amorphous InGaZnO4 of low density (5.53 g/cm³), Ga atom (bonded to 4 O; 3.92 Å from the defect) at an O vacancy (charge 0; the missing O was bonded to 1 Ga and 3 Zn; nearest metals Zn at 1.7 Å, Ga at 1.8 Å, Zn at 2.2 Å, Zn at 3.3 Å and Zn at 3.5 Å) by r2SCAN (remark: not checked against measurements; a learned potential made the glass; with the core hole its sign may differ) => initial-state gallium 1s core-electron binding energy minus its mean value in the film without defects -0.06 eV, Ga 1s binding energy shift in the initial-state approximation, relative to the same atom without the defect -0.09 eV
HCHO* dissociation to HCO* + H* on the (110) face of the γ phase of TiAl, Al-terminated by rev-vdW-DF2 => carbon-hydrogen distance in the activated complex (bond being broken) 1.55 Å, ν_imag of the transition state (magnitude, slab frozen) 1039 cm-1, q_Bader(ads) at the TS -2.00 e, zero-point energy correction to the forward activation energy -0.18 eV
a free-standing (001) film of 6 cation layers cut from monoclinic (P21/c) HfO2, with 2 × (O replaced by NH) on each face per 26 Å² cell by r²SCAN+rVV10 (remark: the same calculation in HSE06 missed its lab check; sensitive to the arrangement of H; the k-mesh can miss a band edge) => IP (bulk VBM, average of both sides) 5.83 eV
amorphous hydrogenated silicon carbonitride (a-SiCN:H) containing 21 at.% hydrogen (Si₄₆N₃₂C₂₆H₂₈ model), one H2 molecule by r²SCAN on r²SCAN+rVV10 geometries (remark: not checked against measurements; the glass is a bond-switching model; for the intact gas, which may also react with the glass) => solution energy at the most stable site (relative to the free gas, negative if bound, median of 5 cells) -0.05 eV
α-cristobalite SiO₂(101) with 4.9 Q3 silanols per nm², etch step (*O)3Si(OH) + HF(g) + HF(g) → (*O)3SiF + HF(g) + H2O(g) (HF replacing OH, with a second HF as the proton's relay), surface unit cell of 1.63 nm² by ωB97M-V//r²SCAN+rVV10 (remark: not checked against measurements) => total co-adsorption energy of the two molecules in the initial state, negative for binding -1.00 eV, energy of reaction between the separated reactants and the separated products -0.31 eV, reaction energy before product desorption, relative to the separated reactants -1.55 eV, total desorption energy of both volatile products 1.23 eV
amorphous 5:1:6 indium-gallium-zinc oxide, In atom (bonded to 5 O; 2.61 Å from the defect) at an O vacancy holding one H (charge -1; as H on metal; the missing O was bonded to 2 In and 2 Zn; nearest metals In at 1.6 Å, In at 1.9 Å, In at 2.5 Å, Zn at 2.5 Å and Zn at 2.8 Å) by LAK on r²SCAN geometries (remark: such values missed their lab check, which had only other elements; a learned potential made the glass; it may ionize in a larger cell; metals trap two of the electrons, and in HSE06 such forms are almost never as stable as charge +1; includes a lasting rearrangement of the glass) => ¹¹⁵In quadrupolar coupling constant C_Q -160 MHz
amorphous 4:2:3 indium-gallium-zinc oxide, In atom (bonded to 5 O at 2.10 to 2.27 Å), quenched structure 1, no defects by HSE06 on r²SCAN geometries (remark: such values missed their lab check, which had only other elements; a learned potential made the glass) => ¹¹⁵In quadrupolar coupling constant C_Q -165 MHz
splitting of chemisorbed or physisorbed Al(CH₃)ClI into AlClI* + CH₃* on aluminum-terminated θ-CuAl₂(001) by RPBE//rev-vdW-DF2 (remark: this method puts whole depositions too far uphill) => energy of reaction with all species adsorbed separately 0.16 eV
the gas-phase dissociative ionization e⁻ + MnBr(CO)4 → Mn(CO)4⁺ + Br + 2 e⁻ by r²SCAN-D4//ωB97X-D3(BJ) (remark: not checked against measurements; a ground state's spin is unsure) => thermochemical threshold Eth(0 K) 11.25 eV
InP (indium phosphide), silicon substituting for phosphorus, net spin moment: 1 μB for charge 0, 0 μB for charge -1 by r2SCAN (remark: depends on the cell's size; such energies were too low in their lab check) => Eem^vert (e⁻ capture, initial q = 0) 0.86 eV, vertical absorption energy for exciting an electron from the defect at charge -1 to the conduction band 0.97 eV, vertical transition energy for radiative hole capture, initial charge state -1 0.06 eV, vertical valence-band-to-defect transition energy, initial charge 0 0.17 eV
cubic yttrium oxide, carbon at an interstitial site by r²SCAN with HSE06 band edges (remark: a lower state may be missing; such peaks were too low in GaN) => luminescence band maximum for radiative capture of a hole by the defect with charge +1 1.73 eV
the gas-phase dissociative ionization e⁻ + NiPr → iPr⁺ + N + 2 e⁻, parent molecule: isopropylnitrene by CCSD(T)//ωB97X-D3(BJ) (remark: not checked against measurements) => thermochemical threshold Eth(0 K) 10.39 eV
single gas-phase pair of neutral Co and Ni atoms, lowest electronic state found, relative to the separated-atom limit by scalar-relativistic ωB97M-V (remark: not checked against measurements) => energy relative to the separated atoms at R = 1.2 Å 25.36 eV, energy relative to the separated atoms at R = 1.3 Å 15.34 eV, energy relative to the separated atoms at R = 1.4 Å 8.899 eV, energy relative to the separated atoms at R = 1.5 Å 5.030 eV, energy relative to the separated atoms at R = 1.6 Å 2.777 eV, energy relative to the separated atoms at R = 1.8 Å 0.174 eV
Au (Fm-3m), Te on Au's site at the intrinsic stacking fault on (111) by r²SCAN (VASP) (remark: not checked against measurements) => segregation energy at the site closest to the fault plane (negative = bound) -0.135 eV
Si (silicon), molybdenum at an interstitial site, charge +1, spin 1/2, about C3v symmetry, nucleus: Si with 4 Si at 2.36 to 2.37 Å, 5.93 Å from the atom with the most spin, mean of 3 alike by DD-PBE0 on HSE06 geometries (remark: sensitive to the k-mesh) => net unpaired spin inside the atomic Voronoi polyhedron 0.009 electrons
amorphous In-Ga-Zn oxide (In:Ga:Zn = 1:2:1), O atom (bonded to 1 In, 1 Ga and 1 Zn at 1.79 to 2.15 Å), defect-free, quenched sample 2 by r²SCAN with semicore states (remark: such values missed their lab check; a learned potential made the glass) => ¹⁷O quadrupole coupling constant (C_Q) 5.60 MHz
nitrogen vacancy located in the (101̄0) 180° domain wall of wurtzite-structure AlN, IDB* zigzag wall, q = +1, 185 Å² of wall per defect by r²SCAN+rVV10 (remark: not checked against measurements; uncorrected for its images' field, which can attract the wall) => Eb to the domain wall (positive if attractive) 0.229 eV, absolute energy difference between the two domains 0.000 eV
HfCl4 adsorbed on fluorinated wurtzite ZnO(10-10), with 11.9 F per nm², coverage 0.75 per nm², reacted: split into HfCl3 (on F, O and Zn) and Cl (on Zn), 1 Hf-Cl bond opened by ωB97M-V//r²SCAN+rVV10 (remark: not checked against measurements; the surface is metastable, as it has a lower form; other products may be lower) => adsorption energy with surface reaction, referenced to the gas-phase molecule (exothermic negative) -3.15 eV
aqueous equilibrium [BaCl(H2O)7]⁺ + H2O ⇌ [BaCl(OH)(H2O)7] + H⁺ by ωB97M-V/SMD//B3LYP-D4 with no outer waters and a literature proton hydration energy (remark: this method missed its lab check; the method's mean absolute error on like measurements is 4.1 log units) => −log₁₀ Ka (T = 25 °C) 16.0, ΔrG° at 25 °C 91.2 kJ/mol
O interstitial in amorphous In-Ga-Zn-O (In:Ga:Zn = 1:1:2), at a site where it rests at charge 0 as a peroxide ion, with O bonded to Ga at 1.90 Å, In at 2.47 Å, and O bonded to Ga at 1.89 Å, Zn at 2.03 Å by r2SCAN (remark: a learned potential made the glass; not checked against measurements, and a related check on crystals missed; a single hole may be bound too weakly; one site in one model; includes a lasting rearrangement of the glass; a lower form of another sort isn't counted) => effective U parameter (correlation energy) -1.12 eV
homogeneous gas reaction in which PtCl₂(CO) oxidatively adds HI to afford PtHCl₂I(CO) by transition-state theory with Eckart tunneling on CCSD(T)//ωB97X-D3(BJ) (remark: the same calculation in ωB97M-V missed its lab check on rates; overstated, as the saddle lies below the reactants; may be far slower at low pressure; its basis overbinds saddles with such heavy atoms, so the barrier is probably too low) => decadic logarithm of the reaction rate constant in cm³ per molecule per second at 100 °C in the high-pressure limit -9.6, decadic logarithm of the reaction rate constant in cm³ per molecule per second at 200 °C in the high-pressure limit -9.7, decadic logarithm of the reaction rate constant in cm³ per molecule per second at 300 °C in the high-pressure limit -9.9, decadic logarithm of the reaction rate constant in cm³ per molecule per second at 400 °C in the high-pressure limit -10.2
bare W(110), reaction Ru(EtCp)2 → C14H17Ru* + H* (by C-H scission; Ru(EtCp)2 = bis(ethylcyclopentadienyl)ruthenium) at a full inhibitor layer of acetic acid (bound by AcOH → C2H3O2* + ½ H2; 7.4 per nm²), 1.48 nm² cell, gas at 10 Pa by transition-state theory on r²SCAN+rVV10 (remark: not checked against measurements; from a constrained structure, not a true saddle; the final products' energy is unknown; the inhibitors move aside, over an unknown barrier; with estimated vibrations) => log10 of the site-normalized net reaction rate in s⁻¹ at 150 °C, with competing channels neglected -35.7, log10 of the site-normalized net reaction rate in s⁻¹ at 250 °C, with competing channels neglected -29.2, log10 of the site-normalized net reaction rate in s⁻¹ at 350 °C, with competing channels neglected -24.8
CHCHCHCC adsorbed on Si-terminated hexagonal MoSi2(10-11) by rev-vdW-DF2 (remark: this method missed its lab check) => E_form using CH₄ gas and H₂ gas as references 5.55 eV
O⁻ + HfH⁺ ion-pair channel of gas-phase Hf(O)H under electron impact by PBE0-D3(BJ)//ωB97X-D3(BJ) (remark: not checked against measurements) => thermochemical threshold Eth(0 K) 13.21 eV